First-principles data

Li2YAtO6 (space group R-3, #148) by r2SCAN => electrons per atom (filled shells, Y 4d) 1.1, band centre from the valence band top (filled shells, Y 4d) -2.42 eV, electrons per atom (filled shells, At 6p) 1.5, band centre from the valence band top (filled shells, At 6p) -5.07 eV, electrons per atom (filled shells, O 2p) 5.0, band centre from the valence band top (filled shells, O 2p) -1.60 eV
AgGaCl4 (space group I-4, #82) by HSE06 => calculated band gap 4.77 eV
Ti3Mn2Al (space group P4/mmm, #123) by r2SCAN => bulk modulus 160 GPa
Rh3Sn (space group Pm-3m, #221) by r2SCAN => bulk modulus 223 GPa
WPt8 (space group I4/mmm) by r2SCAN => plasma frequency 5.29 eV, rms Fermi velocity 4.39 ×10⁵ m/s, resistivity times mean free path 8.80 ×10⁻¹⁶ Ω m², lowest plasma frequency 5.19 eV, highest plasma frequency 5.49 eV, resistivity times mean free path along best axis 8.12 ×10⁻¹⁶ Ω m²
Sr2LaBiO6 (space group C2/m, #12) by r2SCAN => hole mass (at 10° from the normal to the ab plane) 1.4 m_e, hole mass (along b) 1.8 m_e, hole mass (at 10° from a) 3.5 m_e
K2CdFeCl6 (space group P-1) by r²SCAN+U+rVV10 shifted to the HSE06 gap => refractive index at 589 nm (nearly perpendicular to the ab plane) 1.82, refractive index at 589 nm (at 24° from b) 1.82, refractive index at 589 nm (at 24° from a) 1.83
Bi2CmO4At (space group P4/mmm, #123) by r2SCAN => electrons per atom (filled shells, Bi 6s) 1.7, band centre from the valence band top (filled shells, Bi 6s) -9.36 eV, electrons per atom (filled shells, Bi 6p) 1.5, band centre from the valence band top (filled shells, Bi 6p) -4.22 eV, electrons per atom (filled shells, Cm 6d) 1.1, band centre from the valence band top (filled shells, Cm 6d) -3.85 eV